## BaHBrCl [Pm]
HISS+SOC results
theoretical direct gap Eg,dir: 6.826 eV

## HgGa4Bi4Se [R3m]
HSEsol+SOC results
remark: doubtful: the gap is so narrow that the bands may be crossed or inverted
theoretical direct gap Eg,dir: 0.020 eV

## K2CdGeS4 [I-4]
MACE-MPA-0 (machine-learned potential) results
volume: 27.9 Å^3/atom

## CaCdC2N4 [R-3m], 1 + 1 superlattice
PET-OMAD-S (machine-learned potential) results
bulk modulus B0: 82 GPa

## Al5As2Sb3 [I-4m2]
GGA-PBEsol results
remark: doubtful
ε(0): 12.9

## Zr4CdGa [I422]
GGA-PBEsol results
second-order elastic constant C33: 134.0 GPa
second-order elastic constant C44: 52.39 GPa
polycrystalline Poisson's ratio ν (Hill average): 0.337
longitudinal acoustic velocity (polycrystalline average): 4.703 km/s
polycrystalline transverse sound velocity: 2.333 km/s
Debye temperature (elastic): 283.9 K

## RbBiSeTe [R3m]
HSE results
theoretical direct gap Eg,dir: 1.933 eV

## Mo-Ag compound MoAg2 [R-3m]
EAM (force field) results
lowest zone-center optical phonon frequency (negative if imaginary): 55.01 cm⁻¹

## TiNb2AlC3 (titanium niobium aluminum carbide) [R3m]
RPA@r2SCAN results
ΔEf: -0.39 eV atom⁻¹

## Ba3P2O8 [R-3m], +6.75% shear strain between [1-100] and [11-20]
SevenNet-l3i5+D3(BJ) (machine-learned potential) results
energy relative to the unstrained structure: 6.598 meV/atom
stress in shear: 2.122 GPa

## TaAlSi (tantalum aluminum silicide) [Fdd2]
GGA-PBEsol results
volume: 15.2 Å^3/atom

## LuAgO2 (lutetium silver oxide) [P63/mmc]
PBEsol+U+D3 results
volume: 15.3 Å^3/atom

## B19 TiPd [Pmma]
LDA results
remark: without LO-TO splitting
highest phonon wavenumber at q = 0 (without LO–TO splitting): 254 cm⁻¹

## LaZnAs (lanthanum zinc arsenide) [P3m1]
GGA-PBEsol results
mass per unit volume: 7.016 g/cc
average nearest-neighbor distance ⟨dNN⟩: 2.672 Å
lattice parameter a: 4.233 Å
cell parameter along the c axis: 4.258 Å
average nearest-neighbor distance at the 3-coordinate Zn site: 2.481 Å

## MgYAuGa [F-43m]
GGA-PBEsol results
lowest zone-center optical phonon frequency (negative if imaginary): 87.15 cm⁻¹

## Au-Ag compound Au3Ag2 [C2/m]
r²SCAN results
remark: without LO-TO splitting
highest phonon wavenumber at q = 0 (without LO–TO splitting): 149 cm⁻¹

## CaZr2TeO8 [Cmmm], -3% biaxial strain in the (001) plane
HSE06+BSE results
binding energy of the lowest Q = 0 exciton: 0.746 eV
n_BSE(589 nm): 2.046

## cesium azide (CsN3) [R-3m]
PET-OMAD-S (machine-learned potential) results
volume: 27.0 Å^3/atom

## Zn2Cd3SSe4 [Imm2], +1.5% biaxial strain in the (001) plane, other dimensions held
GGA-PBEsol results
lowest zone-center optical phonon frequency (negative if imaginary): 39.37 cm⁻¹

## Ca-La-Pd-Cu compound CaLaPdCu [Amm2]
r2SCAN+rVV10 results
density of electronic states g(E) within roughly 0.2 eV on either side of the Fermi level: 0.667 states/eV per atom
average vF: 4.032 10⁵ m/s

## Al5As4Sb [I-4m2]
r²SCAN results
volume: 24.1 Å^3/atom

## Ti-V compound Ti2V [Cmcm]
r²SCAN results
volume: 15.8 Å^3/atom

## Sn2PtSSe5 [P3m1], at 2 GPa
optB86b-vdW results
volume: 22.5 Å^3/atom

## BaGa [R-3m], +1.5% uniaxial strain along [11-20]
HSE results
theoretical band gap: 0.00 eV

## La2Ga2Te3Se [Pm]
PET-OMat-S (machine-learned potential) results
ΔEf: -1.19 eV atom⁻¹

## Ga3AlNAs3 [P3m1]
HSE results
remark: without LO-TO splitting
highest phonon wavenumber at q = 0 (without LO–TO splitting): 598 cm⁻¹

## In3AlAs2P2 [Fmm2]
r²SCAN results
isotropic shear modulus μ (Hill approximation): 35.33 GPa
Young's modulus (Voigt–Reuss–Hill average): 90.30 GPa
polycrystalline Poisson's ratio ν (Hill average): 0.278
estimated Vickers hardness (empirical correlation): 5.335 GPa
longitudinal acoustic velocity (polycrystalline average): 4.924 km/s

## pseudobrookite Sc2TiO5
r²SCAN results
directional harmonic mean hole mass ⟨1/mh*⟩⁻¹: 1.423 m₀

## RbLiTe (rubidium lithium telluride) [P4/nmm]
PET-OMat-S (machine-learned potential) results
ΔEf: -1.07 eV atom⁻¹

## InAl4As4Sb [Imm2]
GGA-PBEsol results
volume: 25.1 Å^3/atom

## CuZnCl3 (copper zinc chloride) [Cmc21]
rVV10 results
theoretical band gap: 0.99 eV

## BaSnS2 (barium tin sulfide) [Pm]
GLLB-SC results
directional harmonic mean hole mass ⟨1/mh*⟩⁻¹: 0.420 m₀